First-principles data

[DFT-r2SCAN] Lu₂SSe₂ (space group Immm), uniaxial strain ε = +1% along [001]: lattice constant a = 3.885 Å, lattice constant b = 5.559 Å, lattice constant c = 12.13 Å, density = 6.843 g/cm³, mean distance to the nearest neighbour = 2.741 Å, shortest distance from Lu to its first shell of neighbours = 2.711 Å
[DFT-r2SCAN] Sc₄AgZn₂Al (space group C2/m), C2/m ordered phase: density of states within about 0.4 eV of the Fermi level = 0.696 states/eV per atom, energy relative to the R-3m order = 0.821 meV/atom
[HSE06+D3(BJ)] Hf3VS8 (space group R-3m): computed band gap = 0.0 eV
[r2SCAN+D3(BJ)] C₆H₁₄N₄O₄Se₂ (space group P1̄) (remark: doubtful): hole mass (harmonic mean over directions) = 1.936 m_e
[r2SCAN+rVV10] C₂₀H₁₄MnS₁₀ (space group P1̄): density = 1.785 g/cm³, mean distance to the nearest neighbour = 1.334 Å, lattice constant a = 7.409 Å, lattice constant b = 7.664 Å, lattice constant c = 11.32 Å, mean distance from the S site to its first shell of neighbours = 1.615 Å
[AM05] ZrPd5Ga (space group P4/mmm), +2% uniaxial strain along [001]: density of states within about 0.2 eV of the Fermi level = 0.187 states/eV per atom
[DFT-r2SCAN] beryllium selenide (BeSe) (space group P6₃/mmc), under 8 GPa pressure: volume = 14 Å³/atom
[DFT-r2SCAN] ordered Ba₀.₅Sr₀.₅Se₀.₇₅Te₀.₂₅ (space group Pmmm): volume = 36 Å³/atom
[MACE-MPA-0 (machine-learned potential)] La3ZnO (space group Pm-3m): shear modulus (Hill average) = 28.17 GPa, Young's modulus (Hill average) = 73.63 GPa, elastic constant C11 = 108.8 GPa, elastic constant C12 = 40.94 GPa, elastic constant C44 = 24.87 GPa, Poisson's ratio (Hill average) = 0.307
[MVS] α-silver gallium oxide (space group R3̄m), +2.25% equibiaxial strain in (0001), other strain components zero: mean electron effective mass = 0.35 m_e
[DFT-PBEsol] HgGeSe (space group Pmn2₁), +3.6% equibiaxial strain in (001), other strain components zero: mean in-plane stress, positive in tension = 1.814 GPa
[RS-DDH] CsFeF₆ (space group R3̄): largest spin moment on one atom = 2.846 μB
[rev-vdW-DF2] Li₃In (space group I4/mmm): bulk modulus = 25 GPa
[SevenNet-l3i5 (machine-learned potential)] HgTa2O6 (space group P42/mnm), +3% biaxial strain in the (001) plane: volume = 14 Å³/atom
[EV93] Ga₂AlN₂Sb (space group P6₃mc), under 0.5 GPa pressure (remark: doubtful): density of states within about 0.4 eV of the Fermi level = 0.197 states/eV per atom
[SG4] Li₇Nb₁₂S₂₄ (space group P1̄): density of states within about 0.4 eV of the Fermi level = 0.377 states/eV per atom
[PBE+U] Cs₂CuVO₄ (space group Cmc2₁): volume = 21 Å³/atom
[MEAM (force field)] Si₁₃C (space group Imm2): lowest optical phonon at the zone centre (negative if imaginary) = 108.9 cm⁻¹
[DFT (LDA)] CsInTlBi (space group R3m), on the lattice of CsLiTlBi (remark: doubtful: the gap is so narrow that the bands may be inverted): mean electron effective mass = 0.12 m_e
[DFT-r2SCAN] Ta2Cr (space group I4/mmm), +0.5% uniaxial strain along [110]: volume = 16 Å³/atom
[r2SCAN+rVV10] MgAlInGeO₆ (space group R3), cell parameters taken from MgAlInSnO₆: computed smallest direct gap = 3.321 eV
[DFT-r2SCAN] Al4GaP5 (space group I-4): hole mass (harmonic mean over directions) = 0.338 m_e, shear modulus (Hill average) = 53.19 GPa, Young's modulus (Hill average) = 133.6 GPa, elastic constant C11 = 151.6 GPa, elastic constant C12 = 55.64 GPa
[DFT-PBEsol] Rb₃OsS₄ (space group I4/mmm): formation energy = -0.5 eV/atom
[DFT-HSE06] Cd₅HgS₃Te₃ (space group Cm), -1.6% isotropic strain within the (001) plane: computed smallest direct gap = 1.058 eV, energy relative to the unstrained cell = 3.490 meV/atom, mean in-plane stress, positive in tension = -1.071 GPa